First-principles data

Within r2SCAN, trigonal TiGe<sub>2</sub>O<sub>6</sub> (P-31m) is found to have a hole mass (harmonic mean over directions) of 1.069 m_e.

orthorhombic ZrAg<sub>2</sub>K<sub>2</sub>S<sub>4</sub> (C222) was studied in SCAN+rVV10 (remark: doubtful), where its hole mass (harmonic mean over directions) equals 0.845 m_e.